DFT results

r²SCAN gives fcc iridium (211) with a clean, smooth surface (primitive surface mesh) a change in the topmost interlayer distance, relative to its unrelaxed value of -9.1 %.
rev-vdW-DF2 gives CH2NCH2 on the N/Ti-terminated (100) surface of TiN a shortest C-Ti distance (adsorbate C, surface Ti) of 2.33 Å, a shortest N-Ti distance (adsorbate N, surface Ti) of 2.29 Å, a longest C-H bond length in the adsorbate of 1.10 Å and a longest C-N bond length in the adsorbate of 1.42 Å.
rev-vdW-DF2 predicts that S substituting for one Si atom 4.2 Å beneath the Ru/Si-terminated (110) surface of CsCl-type RuSi has a h_S above the clean-surface top atomic plane of -4.08 Å, a S displacement from the ideal lattice site of 0.13 Å, a S–Ru NN distance of 2.35 Å, a net charge on sulfur (Bader partitioning) of -0.35 e and a largest host-lattice atomic displacement u_max of 0.07 Å.
ωB97M-V/C-PCM//B3LYP-D4 gives the aqueous cleavage of the Ge-O bond of Ge(OH)3-OGeH3 (a cluster model of GeO2) by HCl (3 further explicit waters, etchant at 1 mol/L, its parts already together, associative path) (remark: this method missed its lab check) a Gibbs energy change ΔG for forming the prereaction complex from the separated reactants at 25 °C of 16.1 kJ mol⁻¹, a ΔG‡(TS1) vs. separated reactants (Ge–Cl formation + H transfer, 25 °C) of 2.0 kJ mol⁻¹, a Gibbs free energy of the intermediate (adduct) relative to the separated reactants at 25 °C of -0.5 kJ mol⁻¹, a Gibbs energy at 25 °C of the second transition state, where the germanium–oxygen bond breaks, referenced to infinitely separated reactants of 24.1 kJ mol⁻¹ and a free energy of the product complex with respect to the isolated reactants at 25 °C of 20.0 kJ mol⁻¹.
ωB97M-V//PBE0-D3(BJ) predicts that the gas-phase reaction AsCl3 + H2O → AsCl2(OH) + HCl (remark: not checked against measurements) has a ΔH(298 K) of reaction of 12.6 kJ mol⁻¹, a ΔG (298 K, 1 bar) of 12 kJ mol⁻¹, a ΔG (500 K, 1 bar) of 11 kJ mol⁻¹ and a ΔG (700 K, 1 bar) of 10 kJ mol⁻¹.
r2SCAN+rVV10//rev-vdW-DF2 predicts that the (110) surface plane of CuAl2 (copper dialuminide) (I4/mcm) (outer planes as cut: Al2/Al/Cu2/Al at depths of 0.0/1.4/2.1/2.9 Å, axes: 6.0 × 6.0 × 4.9 Å) (remark: not checked against measurements; in this method the crystal is unstable against its neighbouring phases) has a surface energy per unit area (at mid-range chemical potentials) of 1.3 J m-2.
r2SCAN-D4//ωB97X-D3(BJ) predicts that gaseous MgCl(NMe2) (name: chloro(dimethylamido)magnesium) (remark: not checked against measurements) has an ionisation energy (vertical) of 7.63 eV, an adiabatic IE of 7.37 eV, a vertical EA of 0.26 eV, an adiabatic electron affinity of 0.93 eV and a VDE (anion) of 1.59 eV.
ωB97X-D3(BJ) predicts that gaseous RhI4⁻ (singlet, anion of: rhodium tetraiodide) (remark: a ground state's spin is unsure) has a q_Hirshfeld(Rh) of 0.15 e, a lowest I Hirshfeld atomic charge of -0.36 e and a highest net charge on an individual iodine atom from Hirshfeld population analysis of -0.21 e.
RPBE predicts that Cl at a Σ = 7 (321)[-111] symmetric tilt boundary in BCC Mo (area per solute atom of 0.93 nm²) (remark: only its sign in r2SCAN was checked against measurements) has an effect of solute on work of separation, per solute atom, Rice-Wang (positive = cohesion-enhancing, negative = embrittling), without solute rearrangement to other surface sites of -3.93 eV.
LAK on r2SCAN geometries predicts that an In atom (bonded to 4 O; 3.75 Å from the defect) at interstitial H (charge -1; as H on metal; nearest metals Zn at 1.6 Å, Zn at 1.7 Å, Ga at 2.7 Å, Zn at 3.1 Å and In at 3.1 Å) in low-density a-InGaZnO4 model with ρ = 5.24 g·cm⁻³ (remark: such values missed their lab check, which had only other elements; a learned potential made the glass; usually not the lowest form at this charge) has a C_Q (e²qQ/h) of ¹¹⁵In of 249 MHz.
DD-PBE0 on HSE06 geometries gives the Si vacancy in zinc-blende SiGe (F-43m) (an ordered alloy, charge -2, spin 1, about C3v symmetry, nucleus: Ge with 4 Si at 2.40 to 2.41 Å, 4.1 Å from the atom with the most spin, mean of 3 alike) (remark: the ground state is unsure; the isotropic part lacks core polarization) a ⁷³Ge isotropic HF parameter a of -3.82 MHz and a b(⁷³Ge) (hyperfine tensor with A∥ = a + 2b) of -0.71 MHz.
DD-r2SCAN predicts that an interstitial O atom in β-silicon nitride (spin state with total moment 1 μB for defect charge -1 and 0 μB for defect charge -2) (remark: one charge is never the lowest (negative U); the carrier changes its orbital on the way; one vibration describes it poorly; from an extrapolated curve; such barriers missed their lab check, and real ones can be far lower) has a ΔEb for hole capture, q = -2 (classical, from potential energy curves along the configuration coordinate) of 0.05 eV.